{"formula": "β-sodium metaaluminate", "case": "(010) surface plane, terminated by O over NaAl, from the bulk band edges", "xc": "r2SCAN", "ionization energy [eV]": 6.62}
{"formula": "ordered Cd₀.₅Zn₀.₅Te₀.₇₅Se₀.₂₅", "sg": "C2", "case": "(11-1) surface plane, terminated by Se over CdZn, from the bulk band edges", "xc": "HSE06", "ionization energy [eV]": 5.75}
{"formula": "PtSnTe", "sg": "Pca2₁", "case": "vacancy on the Te sublattice", "xc": "HSE06", "transition level above valence band (+2/+1) [eV]": 0.14, "transition level below conduction band (+2/+1) [eV]": 0.03, "transition level above valence band (+1/0) [eV]": 0.17, "transition level below conduction band (+1/0) [eV]": 0.00}
{"formula": "AgCu₇", "sg": "Cmmm", "case": "(110) surface plane, terminated by a half layer of Ag over Cu", "xc": "r2SCAN", "surface energy [J/m2]": 1.59}
{"formula": "AgCd₂GaS₄", "sg": "Pmn2₁", "case": "vacancy on the Cd sublattice", "xc": "r2SCAN with HSE06 band edges", "remark": "further charges may be stable", "emission width at 300 K (electron capture at charge -1) [eV]": 0.32}
{"formula": "Al₂MgO₆Ti", "sg": "R3", "case": "interstitial H, under the most favorable growth conditions for the defect", "xc": "r2SCAN with HSE06 band edges", "formation energy with Fermi level at valence band top (charge +1) [eV]": -1.77, "formation energy with Fermi level at valence band top (charge 0) [eV]": 2.61, "formation energy with Fermi level at valence band top (charge -1) [eV]": 6.74}
{"formula": "Au₅GaMg", "sg": "P4/mmm", "case": "(001) surface plane, terminated by Ga over 2 Au", "xc": "r2SCAN", "work function [eV]": 4.41}
{"formula": "TmAu3", "sg": "Pmmn", "case": "(001) surface, ending in 2 Au over TmAu", "xc": "r2SCAN", "surface energy [J/m2]": 1.03}
{"formula": "Ge₃O₈Zn₂", "sg": "C2/m", "case": "(110) surface plane, terminated by O over O and Zn", "xc": "r2SCAN", "filled surface states above valence top [eV]": 0.19, "tensile surface stress averaged over directions [N/m]": 1.7}
{"formula": "Al0.25Ti0.75B2", "sg": "P6/mmm", "case": "random alloy", "xc": "r2SCAN", "volume [Å³/atom]": 8.5}
{"formula": "Cu₂HgS₂SiTe₂", "sg": "C2", "case": "substitutional P on the Si site", "xc": "r2SCAN with HSE06 band edges", "remark": "further charges may be stable", "transition level above valence band (+1/-1) [eV]": 0.95, "transition level below conduction band (+1/-1) [eV]": 0.06}
{"formula": "Ga3AlSb4", "sg": "P-43m", "case": "(110) surface, ending in GaAlSb2 over Ga2Sb2, from the bulk band edges", "xc": "HSE06", "electron affinity [eV]": 3.83}
{"formula": "O₆PtSr₃Zn", "sg": "R-3c", "case": "Zn-on-Sr antisite defect", "xc": "r2SCAN with HSE06 band edges", "remark": "further charges may be stable", "unpaired electrons (charge +1)": 1, "unpaired electrons (charge 0)": 0.00}
{"formula": "L21 CuRh₂Sn", "case": "(100) surface plane, terminated by a half layer of Rh over CuSn", "xc": "r2SCAN", "work function [eV]": 4.08}
{"formula": "Cs2Ge2Se5", "sg": "C2/c", "case": "(100) surface, ending in Se over Se and Cs, from the bulk band edges", "xc": "r2SCAN+rVV10", "electron affinity [eV]": 3.12}
{"formula": "CuLa₂ScTe₅", "sg": "Cmc2₁", "case": "(010) surface plane, terminated by Te over ScTe", "xc": "r2SCAN+rVV10", "surface energy [J/m2]": 0.47}
{"formula": "Hf₂N₂S", "sg": "Immm", "case": "substitutional Si on the N site", "xc": "r2SCAN with HSE06 band edges", "remark": "further charges may be stable", "transition level above valence band (+3/+2) [eV]": 1.47, "transition level below conduction band (+3/+2) [eV]": 1.73, "transition level above valence band (+2/-1) [eV]": 1.75, "transition level below conduction band (+2/-1) [eV]": 1.45}
{"formula": "Mg₃O₆W", "sg": "R-3", "case": "substitutional F on the O site, crystallographic site 18f, atomic coordinates (0.02, 0.2, 0.4)", "xc": "HSE06", "remark": "further charges may be stable", "transition level above valence band (+1/0) [eV]": 4.04, "transition level below conduction band (+1/0) [eV]": 0.76}
{"formula": "Ba2ZnF6", "sg": "Cmce", "case": "(110) surface, ending in F over Ba, from the bulk band edges", "xc": "r2SCAN", "electron affinity [eV]": 0.71}
{"formula": "CsO₂PS", "sg": "P-1", "case": "(001) surface plane, terminated by S over Cs", "xc": "r2SCAN+rVV10", "tensile surface stress averaged over directions [N/m]": 0.1}
{"formula": "α-gallium(III) nitride", "case": "pair made of a native N interstitial and substitutional P on the N site", "xc": "r2SCAN", "remark": "P_N–N_i(+3) has rearranged away from the named sites", "binding energy (positive if they attract) (P_N(+1) + N_i(+2) → P_N–N_i(+3)) [eV]": 2.18}
{"formula": "FeSi₆₄", "sg": "P-43m", "case": "(100) surface plane, terminated by 8 Si over 8 Si, 8 Si, 8 Si, 8 Si, 8 Si and FeSi₈, from the bulk band edges", "xc": "HSE06", "ionization energy [eV]": 5.13}
{"formula": "CuO₆Y₃", "sg": "P-1", "case": "vacancy on the Cu sublattice", "xc": "HSE06", "remark": "further charges may be stable", "transition level above valence band (+3/+1) [eV]": 0.79, "transition level below conduction band (+3/+1) [eV]": 1.46, "transition level above valence band (+1/-1) [eV]": 1.24, "transition level below conduction band (+1/-1) [eV]": 1.01, "transition level above valence band (-1/-3) [eV]": 1.61, "transition level below conduction band (-1/-3) [eV]": 0.65}
{"formula": "As₆Ca₅Ga₂", "sg": "Pbam", "case": "vacancy on the As sublattice, 4h site at (0.02, 0.41, 0.5)", "xc": "r2SCAN with HSE06 band edges", "unpaired electrons (charge +1)": 0.00, "unpaired electrons (charge 0)": 1, "unpaired electrons (charge -1)": 0.00}
{"formula": "ordered TiRhSb₀.₅As₀.₅", "sg": "Pm", "case": "substitutional O on the As site, 1a position with (x, y, z) = (0.25, 0, 0.24)", "xc": "r2SCAN with HSE06 band edges", "remark": "further charges may be stable", "zero phonon line (hole capture at charge -2) [eV]": 0.80, "relaxation energy (hole capture at charge -2) [eV]": 0.12, "mean phonon energy (hole capture at charge -2) [meV]": 28, "lower bound on the Huang Rhys factor (hole capture at charge -2)": 4.2, "classical barrier to nonradiative capture (hole capture at charge -2) [eV]": 0.99, "emission peak if radiative (hole capture at charge -2) [eV]": 0.68}
{"formula": "TaW7", "sg": "Im-3m", "case": "dilute Al solute", "xc": "r2SCAN", "remark": "it replaces W", "heat of solution at saturation [eV]": 0.67, "change of volume [Å³ per solute atom]": -1.1}
{"formula": "h-BN", "sg": "P63/mmc", "case": "C on N's site next to C on N's site", "xc": "PBE0", "binding energy (positive if they attract) (C_N(0) + C_N(+1) → C_N–C_N(+1)) [eV]": 0.10, "binding energy (positive if they attract) (C_N(0) + C_N(0) → C_N–C_N(0)) [eV]": -0.15, "binding energy (positive if they attract) (C_N(-1) + C_N(0) → C_N–C_N(-1)) [eV]": 0.15, "binding energy (positive if they attract) (C_N(-1) + C_N(-1) → C_N–C_N(-2)) [eV]": -1.23}
{"formula": "MgO₆PtSr₃", "sg": "R-3c", "case": "(10-11) surface plane, terminated by Sr over O, from the bulk band edges", "xc": "HSE06", "electron affinity [eV]": 0.27}
{"formula": "Ag₆Au", "sg": "R-3m", "case": "neutral vacancy on the Au sublattice, Au-rich", "xc": "r2SCAN", "defect formation energy [eV]": 0.79}
{"formula": "wurtsalt N₂ZnZr", "sg": "P3m1", "case": "native N interstitial", "xc": "r2SCAN with HSE06 band edges", "remark": "further charges may be stable", "transition level above valence band (-1/-3) [eV]": 2.97, "transition level below conduction band (-1/-3) [eV]": 0.23}
{"formula": "arsenopyrite-type rhodium diantimonide", "case": "substitutional Se on the Sb site, 4e Wyckoff site, (x, y, z) = (0.16, 0.14, 0.83)", "xc": "HSE06", "transition level above valence band (+1/0) [eV]": 0.12, "transition level below conduction band (+1/0) [eV]": 0.00}
{"formula": "ilmenite-type ZnGeO3", "sg": "R-3", "case": "(10-11) surface, ending in O over Ge, from the bulk band edges", "xc": "r2SCAN", "electron affinity [eV]": 5.09}